| formula | space group | functional | near-Fermi-level density of states (DOS, window half-width ≈ 0.2 eV) [states/eV per atom] |
|---|---|---|---|
| Ni2PtIrGe2 | No. 99 | DFT-HSE06 | 0.330 |